DFT results

* Zr₃Ba₄O₁₀ (I4/mmm), zirconium self-interstitial, in the growth that favours it most: r2SCAN with HSE06 band edges formation energy with Fermi level in mid gap -1.09 eV